DFT results

| formula | space group | system | theory | remark | highest-frequency Γ mode without LO–TO splitting [cm-1] |
|---|---|---|---|---|---|
| Na4K2I5Cl | C2/m | - | SevenNet-l3i5 (machine-learned potential) | without LO-TO splitting | 145 |
| As2 Ni4 Sb2 Zr3 | I-42m | - | MACE-MPA-0 (machine-learned potential) | without LO-TO splitting | 260 |
| zinc yttrium tin nitride (ZnY2SnN4) | I-42m | - | SevenNet-0 (machine-learned potential) | without LO-TO splitting | 560 |
| Zr2Ta5 | I4/mmm | - | MACE-MPA-0 (machine-learned potential) | without LO-TO splitting | 142 |
| Ba2CaSb2 | P-3m1 | - | DFT-r2SCAN | without LO-TO splitting | 132 |
| Mo5Cr3 intermetallic | P4/mmm | - | PET-OMat-S (machine-learned potential) | without LO-TO splitting | 285 |
| Mo8Co | I4/mmm | - | DFT-PBEsol | without LO-TO splitting | 246 |
| TaW6Nb | P4/mmm | - | DFT-HSE06 | without LO-TO splitting | 265 |
| hafnium zirconium platinum arsenide (HfZr2Pt4As4) | Pm | - | SevenNet-l3i5 (machine-learned potential) | without LO-TO splitting | 250 |
| Ag5Cu2 intermetallic | I4/mmm | - | DFT-PBEsol | without LO-TO splitting | 218 |
| C18H10F3NO6S4 | P-1 | at 3 GPa | rVV10 | without LO-TO splitting | 3167 |
| TiZnMg2 intermetallic | P4/mmm | - | SevenNet-l3i5 (machine-learned potential) | without LO-TO splitting | 287 |
| Fe3As | Pm-3n | - | MACE-MPA-0 (machine-learned potential) | without LO-TO splitting | 298 |
| barium bismuth hydride (Ba2BiH) | P4/nmm | - | vdW-DF3-opt2 | without LO-TO splitting | 816 |
| V3Pt5 intermetallic | P4/mmm | - | PET-OMat-S (machine-learned potential) | without LO-TO splitting | 287 |
| AlB2-type chromium diboride | P6/mmm | +3% biaxial strain in the (0001) plane, other dimensions held | DFT-r2SCAN | doubtful; without LO-TO splitting | 779 |